Calculated properties

Crystal	Space group	Case	Theory	Remark	Result	expt.
Mg2TaN3	No. 12	-	HSE06	-	calculated widest band gap in the vicinity of the Fermi level 2.150 eV; calculated energy gap between occupied and unoccupied states 2.150 eV	-
ScAl5N6	No. 156	neutral aluminum vacancy (VAl) (site 3 of 5), supercell of 48 atoms	HSE06	-	calculated widest band gap in the vicinity of the Fermi level 1.354 eV; calculated energy gap between occupied and unoccupied states 1.354 eV; net magnetic moment of the simulation cell (spin only) 3 μ_B; largest local magnetic moment (spin contribution) 0.641 μ_B	-
AgH4WNS4	I-4	-	r2SCAN+D3(BJ)	-	calculated widest band gap in the vicinity of the Fermi level 1.850 eV; calculated energy gap between occupied and unoccupied states 1.850 eV	-
Cs2PoCl2Br4	No. 139	polonium-site bismuth (BiPo), 1 out of 4	r2SCANh	-	calculated widest band gap in the vicinity of the Fermi level 2.545 eV; net magnetic moment of the simulation cell (spin only) 1 μ_B; largest local magnetic moment (spin contribution) 0.115 μ_B	-
Zn4Se3Te	Pmm2	-	EV93	-	calculated widest band gap in the vicinity of the Fermi level 1.560 eV; calculated energy gap between occupied and unoccupied states 1.560 eV	-
TiS3	P21/m	Cr substituting for S (site 3 of 3), 1 in 24	HSE06	-	calculated widest band gap in the vicinity of the Fermi level 0.859 eV; calculated energy gap between occupied and unoccupied states 0.859 eV; net magnetic moment of the simulation cell (spin only) 4 μ_B; largest local magnetic moment (spin contribution) 3.236 μ_B	undoped TiS3 (P21/m): band gap 1.3 eV
BeCd4SSe4	No. 160	-	HSE06	-	calculated widest band gap in the vicinity of the Fermi level 1.769 eV; calculated energy gap between occupied and unoccupied states 1.769 eV	-
Ag2O3	Fdd2	Pd substituting for Ag, 1 in 12	HSE06	-	calculated widest band gap in the vicinity of the Fermi level 1.507 eV; calculated energy gap between occupied and unoccupied states 1.507 eV; net magnetic moment of the simulation cell (spin only) 1 μ_B; largest local magnetic moment (spin contribution) 0.580 μ_B	-
In4Al2P3As3	R3	neutral P-on-As antisite (site 2 of 3), 24-atom cell	r2SCAN	-	calculated widest band gap in the vicinity of the Fermi level 1.131 eV; calculated energy gap between occupied and unoccupied states 1.131 eV	-
MgHgZn4Te6	P3m1	Au substituting for Mg, 1 in 4	MS-B86bl	doubtful: the moment doesn't fit the electron count, so bands are partly filled on this k-mesh	calculated widest band gap in the vicinity of the Fermi level 0.671 eV; calculated energy gap between occupied and unoccupied states 0.000 eV	-
RbAuS2O8	No. 2	neutral oxygen vacancy (VO) (site 2 of 4), supercell of 36 atoms	HSE06	-	calculated widest band gap in the vicinity of the Fermi level 3.433 eV; calculated energy gap between occupied and unoccupied states 3.433 eV	-
Sr5As3H	No. 193	arsenic-site phosphorus (PAs), 1 out of 12	evGW0@PBEsol	-	calculated widest band gap in the vicinity of the Fermi level 1.405 eV; calculated energy gap between occupied and unoccupied states 1.405 eV	-